First-principles data

HSE06, with r2SCAN's spin-orbit correction gives ordered Mg0.2Zn0.8Te [#160] (light: 520, lifetime: 1, gap: HSE06, bands: semilocal) a computed bandgap of the PV cell absorber of 2.17 eV.

HSE06, without spin-orbit coupling gives wurtzite AlP (light: sun, lifetime: 1, gap: HSE06, bands: semilocal) a computed bandgap of the PV cell absorber of 2.66 eV. In the lab, AlP (F-43m) shows a band gap of 2.45 eV (300 K).

HSE06, with r2SCAN's spin-orbit correction predicts that CdZnSi2As4 [#82] (light: 638, lifetime: 1, gap: HSE06, bands: semilocal) has a computed bandgap of the PV cell absorber of 1.61 eV.

HSE06, with r2SCAN's spin-orbit correction predicts that MgHg4Zn3S8 [P-4] (light: 638, lifetime: 1, gap: HSE06, bands: semilocal) has a computed bandgap of the PV cell absorber of 1.80 eV.

HSE06, with r2SCAN's spin-orbit correction gives In2AlTe3 [#12] (light: sun, lifetime: 1, gap: HSE06, bands: semilocal) a computed bandgap of the PV cell absorber of 1.42 eV.

HSE06, with r2SCAN's spin-orbit correction and a shift set by hand gives Li2AgAsS4 [#82] (light: 520, lifetime: 1, gap: HSE06, bands: semilocal, shift: -0.45) (remark: with an input set by hand) a computed bandgap of the PV cell absorber of 2.21 eV.

HSE06, with r2SCAN's spin-orbit correction predicts that ordered In0.5Ga0.5Se [#160] (light: sun, lifetime: 1, gap: HSE06, bands: semilocal) has a computed bandgap of the PV cell absorber of 1.24 eV.

HSE06, with r2SCAN's spin-orbit correction gives ordered In0.375Al0.625As [#6] a computed bandgap of the PV cell absorber of 1.72 eV.

HSE06, with r2SCAN's spin-orbit correction predicts that MgInAsTe [#31] (light: sun, lifetime: 1, gap: HSE06, bands: semilocal) has a computed bandgap of the PV cell absorber of 1.45 eV.

HSE06, with r2SCAN's spin-orbit correction gives Te2S4 [#12] (light: 520, lifetime: 1, gap: HSE06, bands: semilocal) a computed bandgap of the PV cell absorber of 2.08 eV.

HSE06, with r2SCAN's spin-orbit correction predicts that MgCdGe2P4 [#7] has a computed bandgap of the PV cell absorber of 2.02 eV.

HSE06, with r2SCAN's spin-orbit correction predicts that ZnInAlAs2Te [#8] (light: sun, lifetime: 1, gap: HSE06, bands: semilocal) has a computed bandgap of the PV cell absorber of 1.55 eV.